Simulation summary

[DFT-r2SCAN] Sc4CoIn3 (P4/mmm, #123): Sc 3d PDOS per atom integrated over occupied states = 1.9, occupied Sc 3d band center relative to the Fermi level = -1.66 eV, Co 3d PDOS per atom integrated over occupied states = 7.8, occupied Co 3d band center relative to the Fermi level = -2.29 eV, In 5s PDOS per atom integrated over occupied states = 1.2, occupied In 5s band center relative to the Fermi level = -5.98 eV
[DFT-r2SCAN] ScZn2In (Cmcm, #63): imaginary part of the interband dielectric function at 3 eV = 12, imaginary part of the interband dielectric function at 5 eV = 10
[DFT-r2SCAN] CaIrPdSn2 (P4/nmm, #129): ħω_p = 4.33 eV, square root of the mean-square Fermi velocity = 5.59 ×10⁵ m/s, ρλ = 15.6 ×10⁻¹⁶ Ω m², minimum plasma energy ħω_p = 3.11 eV, plasma frequency along the direction where it is highest = 4.82 eV, resistivity × MFP along the best axis = 12.6 ×10⁻¹⁶ Ω m²
[DFT-r2SCAN] Zr3RuAl3Si2 (P-62m, #189): calculated E_gap = 0.00 eV
[DFT-r2SCAN] Mg2Mn3TiS8 (C2/m, #12): volume dependence of the magnetic moment, ∂ln m/∂ln V = 0.29, bulk modulus of elasticity = 71.0 GPa
[DFT-r2SCAN] Ba2Cu3Au (Fmmm, #69): Ba 5d projected DOS at the Fermi level (states/eV per Ba atom) = 0.55, Cu 3d projected DOS at the Fermi level (states/eV per Cu atom) = 0.051, Au 5d projected DOS at the Fermi level (states/eV per Au atom) = 0.038
[r²SCAN shifted to the HSE06 gap] KPuP2S7 (P21/c, #14): refractive index n (λ → ∞) = 2.09, electronic dielectric constant = 4.36, n at 589 nm = 2.14, Δn(λ → ∞) = 0.079, double refraction for 589 nm light = 0.092, Abbe number = 26
[r²SCAN+U] Mg14ZnMnO16 (Pmmm): average QTAIM charge of Mg = 1.74 e, average QTAIM charge of Zn = 1.30 e, average QTAIM charge of Mn = 1.46 e, average QTAIM charge of O = -1.70 e
[r²SCAN+rVV10] HgAs2 (C2/m, #12): imaginary part of the interband dielectric function at 0.5 eV = 0.00, imaginary part of the interband dielectric function at 0.75 eV = 0.00, imaginary part of the interband dielectric function at 1 eV = 0.01, imaginary part of the interband dielectric function at 1.25 eV = 1.6, imaginary part of the interband dielectric function at 1.5 eV = 5.8, imaginary part of the interband dielectric function at 2 eV = 11
[r²SCAN + spin-orbit coupling] NaCeVO5 (C2/c, #15): r2SCAN+SOC band gap = 2.24 eV
[r²SCAN+rVV10] Rb3Y3NpTe8 (R-3m, #166): magnetization = 0.060 T
[DFT-HSE06] PtPS (P213, #198): calculated electronic band gap E_g with SOC included = 0.00 eV
[DFT-r2SCAN] Ru2ZnSi (Cmcm, #63): ρλ along the worst axis = 28.8 ×10⁻¹⁶ Ω m²
[DFT-r2SCAN] BaNi2AsP (I4mm, #107): real part of the dielectric constant at a wavelength of 633 nm = 0.86, imaginary permittivity ε″ at 633 nm = 6.7
[DFT-HSE06] CsNiNbO2F4 (C2, #5): calculated E_g^dir = 4.58 eV
[DFT-r2SCAN] LaY2Fe (Pnma, #62): Fe 3d PDOS per atom integrated over occupied states = 6.8, occupied Fe 3d band center relative to the Fermi level = -1.91 eV
[r²SCAN+U] RbCuAlF6 (Pnma, #62): V_zz(Rb) = 1.55 ×10²¹ V/m², Rb-site field-gradient asymmetry parameter = 0.57, Rb quadrupolar coupling constant C_Q (absolute value) = 4.99 MHz, highest ν_NQR(Rb) = 2.63 MHz, V_zz(Cu) = 28.1 ×10²¹ V/m², Cu-site field-gradient asymmetry parameter = 0.20
[DFT-r2SCAN] TaRhGa (P-6m2, #187): ħω_p = 5.79 eV, square root of the mean-square Fermi velocity = 7.08 ×10⁵ m/s, ρλ = 10.5 ×10⁻¹⁶ Ω m², minimum plasma energy ħω_p = 4.81 eV, plasma frequency along the direction where it is highest = 7.36 eV, resistivity × MFP along the best axis = 6.34 ×10⁻¹⁶ Ω m²
[DFT-r2SCAN] SrBiO3 (R-3): density of states effective mass for electrons = 0.84 m_e, effective density of states for electrons at T = 300 K = 1.9e+19 per cm³, energy separation to the next conduction band = 3.41 eV, m_h* = 0.97 m_e, hole DOS effective mass = 6.5 m_e, valence-band effective DOS at 300 K = 4.2e+20 per cm³
[DFT-r2SCAN] YHfRh (Pnma, #62): ρλ along the worst axis = 29.0 ×10⁻¹⁶ Ω m²
[DFT-r2SCAN] Ba3Zn4Ga2 (C2/m): elastic stiffness C44 = 15.8 GPa, elastic stiffness C55 = 13.9 GPa, elastic stiffness C66 = 6.6 GPa, elastic stiffness C15 = 2.2 GPa, elastic stiffness C25 = -6.9 GPa, elastic stiffness C35 = 1.3 GPa
[DFT-r2SCAN] Ba3Sr4In4 (Immm, #71) (remark: metallic, and in good metals electrons carry most of the heat): Pugh's ductility index (B/G) = 2.55, longitudinal wave speed c_L = 2.67 km s⁻¹, transverse speed of sound = 1.35 km s⁻¹, Debye sound velocity v_D = 1.52 km s⁻¹, Debye temperature = 129 K, minimal lattice thermal conductivity (k_min) = 0.25 W/m-K
[DFT-HSE06] AsTeS2 (P1): calculated E_gap = 1.51 eV
[DFT-r2SCAN] Bi25O38 (P1): hull distance = 29 meV/atom, atomization energy per atom = 3.87 eV atom⁻¹, density ρ = 8.81 g/cm^3, formation energy with SOC = -1.081 eV atom⁻¹